{"formula": "a-InGaZnO4 at a low density of 5.53 g/cm³", "case": "O atom (neighbours In at 2.10 Å (which has 5 O), In at 2.17 Å (5 O), In at 2.26 Å (6 O), In at 2.35 Å (6 O); 2.31 Å from the defect) at an O vacancy (charge +2; the missing O was bonded to 2 In and 2 Ga; nearest metals In at 2.3 Å, Ga at 2.5 Å, In at 2.6 Å, Ga at 3.0 Å and Ga at 3.3 Å)", "xc": "HSE06 ΔSCF on r2SCAN geometries", "remark": "not checked against measurements; a learned potential made the glass; without the cell's charged background, about 0.2 eV higher per unit of positive charge", "core-level O 1s binding-energy shift (relative to its element's mean in the defect-free film) [eV]": 0.35}
{"formula": "α-cristobalite SiO2(101) with 4.9 single silanols per nm²", "case": "O atom (in C9H21HfO3; bonded to C and Hf; accepting an H bond from O; one of 3 alike) of the adsorbed product of the step O-H* + Hf(OiPr)4 → O-Hf(OiPr)3* + iPrOH, coverage 0.61 per nm²", "xc": "HSE06 ΔSCF on r2SCAN+rVV10 geometries", "remark": "not checked against measurements; the product may have lower forms", "core-level O 1s binding-energy shift (relative to O bonded to C and Hf in gaseous Hf(OiPr)4) [eV]": 0.27}
{"formula": "HfO2 on Ga-terminated GaAs(001)", "case": "O atom (bonded to 4 Hf at 2.15 to 2.35 Å; 5.6 Å into the amorphous HfO2 from the interface) in a stack", "xc": "HSE06 ΔSCF", "remark": "atoms' shifts narrowly missed their lab check; one small model of the interface", "core-level O 1s binding-energy shift (relative to the mean line inside the amorphous HfO2) [eV]": 0.04}
{"formula": "monoclinic HfO2(010) between TiN(001) electrodes", "case": "O atom (bonded to 3 Hf at 1.99 to 2.15 Å; 2.6 Å from the defect's centre; 4.1 Å into the monoclinic HfO2(010) from the electrode's outer plane) at interstitial N (2.1 Å into the monoclinic HfO2(010) from the electrode's outer plane) in a stack", "xc": "r2SCAN ΔSCF", "remark": "atoms' shifts narrowly missed their lab check; one small model of the interface; the stack has a lower, rebuilt form; includes a wider rearrangement of the stack; atoms move off their sites; the shift's zero is unsure by a few tenths of an eV", "core-level O 1s binding-energy shift (relative to the mean line 3 to 5.5 Å from the metal in the monoclinic HfO2(010) without the defect) [eV]": -0.41}
{"formula": "HfO4Si", "sg": "I41/amd", "case": "V_{Hf}-V_{O} associate, charge -2, atom: O with 1 Si at 1.58 Å and 1 Hf at 2.06 Å, 2.2 Å from the defect", "xc": "PBEsol ΔSCF on r2SCAN geometries", "remark": "such values missed their lab check", "core-level O 1s binding-energy shift (relative to the perfect crystal) [eV]": -1.90}
{"formula": "baddeleyite-type HfO2", "case": "point defect Y_{Hf}, charge -1, atom: O with 2 Hf at 1.99 to 2.08 Å and 1 Y at 2.17 Å, 2.2 Å from the defect", "xc": "HSE06 ΔSCF on r2SCAN geometries", "remark": "such values missed their lab check", "core-level O 1s binding-energy shift (relative to the same site in the perfect crystal) [eV]": -0.60, "core-level O 1s binding-energy shift (relative to the mean over O's sites in the perfect crystal) [eV]": -0.86}
{"formula": "diamond cubic Si", "sg": "Fd-3m", "case": "S on Si's site next to interstitial O, charge +2, atom: O with 2 Si at 1.60 to 1.64 Å, part of the defect", "xc": "r2SCAN ΔSCF", "remark": "such values missed their lab check; one k-point can split like atoms by about 0.3 eV", "core-level O 1s binding-energy shift (relative to interstitial O at charge 0) [eV]": 1.01, "initial-state part of the O 1s shift (relative to interstitial O at charge 0) [eV]": 1.02, "final-state (screening) part of the O 1s shift (relative to interstitial O at charge 0) [eV]": -0.01}
{"formula": "In-Ga-Zn oxide (amorphous, 1:1:4 metal atomic ratio)", "case": "O atom (neighbours Ga at 1.85 Å (which has 4 O), Zn at 1.90 Å (4 O), Zn at 1.97 Å (4 O)), pristine, quenched model 2", "xc": "LAK ΔSCF on r2SCAN geometries", "remark": "not checked against measurements; a learned potential made the glass", "core-level O 1s binding-energy shift (relative to its element's mean in the defect-free film) [eV]": 0.34}
{"formula": "In-Ga-Zn oxide (amorphous, 2:1:2 metal atomic ratio)", "case": "hydroxyl's O at interstitial H (charge -1; with two electrons trapped on metals)", "xc": "HSE06 ΔSCF on r2SCAN geometries", "remark": "a learned potential made the glass; without the cell's charged background, about 0.2 eV higher per unit of positive charge; most sites may ionize in a larger cell; some sites aren't minima in HSE06; most sites include a lasting rearrangement of the glass; most sites are probably less stable than at charge +1", "core-level O 1s binding-energy shift (relative to its element's mean in the defect-free film, mean over 16 sites) [eV]": 0.92, "core-level O 1s binding-energy shift (relative to its element's mean in the defect-free film, lowest of 16 sites) [eV]": -0.11, "core-level O 1s binding-energy shift (relative to its element's mean in the defect-free film, highest of 16 sites) [eV]": 1.71, "core-level O 1s binding-energy shift (relative to its element's mean in the defect-free film, mean over the 3 sites where it's bonded to 2 In and 1 Zn) [eV]": 0.84, "core-level O 1s binding-energy shift (relative to its element's mean in the defect-free film, mean over the 3 sites where it's bonded to 1 In and 1 Zn) [eV]": 0.30, "core-level O 1s binding-energy shift (relative to its element's mean in the defect-free film, mean over the 3 sites where it's bonded to 1 In and 2 Zn) [eV]": 0.98}
{"formula": "SiO2 on (110)-oriented Si", "case": "O atom (bonded to 2 Si at 1.61 Å with an angle of 152°; 2.2 Å from the defect's centre; 2.2 Å into the amorphous SiO2 from the interface) at an O vacancy (charge 0; 0.2 Å into the amorphous SiO2 from the interface) in a stack", "xc": "r2SCAN ΔSCF on HSE06 geometries", "remark": "atoms' shifts narrowly missed their lab check; one small model of the interface", "core-level O 1s binding-energy shift (relative to the mean line inside the amorphous SiO2 without the defect) [eV]": -0.34}
{"formula": "Si2N2O", "sg": "Cmc21", "case": "vacancy of Si, charge 0, atom: O with 1 Si at 1.56 Å, 2.5 Å from the defect", "xc": "PBEsol ΔSCF on r2SCAN geometries", "remark": "such values missed their lab check", "core-level O 1s binding-energy shift (relative to the perfect crystal) [eV]": -3.62}
{"formula": "In-Ga-Zn oxide (amorphous, 2:1:1 metal atomic ratio)", "case": "O atom (neighbours Ga at 1.89 Å (which has 4 O), In at 2.14 Å (5 O), In at 2.15 Å (5 O); 2.33 Å from the defect) at an O vacancy holding one H (charge -1; as H on metal; the missing O was bonded to 1 In, 1 Ga and 1 Zn; nearest metals In at 2.2 Å, In at 2.6 Å, Ga at 3.3 Å, Zn at 3.6 Å and Ga at 3.8 Å)", "xc": "HSE06 ΔSCF on r2SCAN geometries", "remark": "not checked against measurements; a learned potential made the glass; it may ionize in a larger cell; metals trap two of the electrons, and in HSE06 such forms are almost never as stable as charge +1; includes a lasting rearrangement of the glass; without the cell's charged background, about 0.2 eV higher per unit of positive charge", "core-level O 1s binding-energy shift (relative to its element's mean in the defect-free film) [eV]": 0.28}
{"formula": "alpha-Al2O3", "case": "point defect N_{O}, charge +3, atom: O with 1 N at 1.49 Å and 3 Al at 1.86 to 2.17 Å, 1.5 Å from the defect", "xc": "r2SCAN ΔSCF", "remark": "such values missed their lab check", "core-level O 1s binding-energy shift (relative to the perfect crystal) [eV]": 3.74, "initial-state part of the O 1s shift (relative to the perfect crystal) [eV]": 4.20, "final-state (screening) part of the O 1s shift (relative to the perfect crystal) [eV]": -0.46}
{"formula": "amorphous In-Ga-Zn oxide (In:Ga:Zn = 4:2:3)", "case": "O atom (neighbours Zn at 2.02 Å (which has 5 O), In at 2.09 Å (4 O), In at 2.32 Å (5 O), In at 2.33 Å (5 O); 2.53 Å from the defect) at an O vacancy (charge +2; the missing O was bonded to 1 In, 1 Ga and 1 Zn; nearest metals Zn at 2.1 Å, Ga at 2.4 Å, In at 2.5 Å, In at 3.0 Å and Zn at 3.0 Å)", "xc": "LAK ΔSCF on r2SCAN geometries", "remark": "not checked against measurements; a learned potential made the glass; without the cell's charged background, about 0.2 eV higher per unit of positive charge", "core-level O 1s binding-energy shift (relative to its element's mean in the defect-free film) [eV]": 0.11}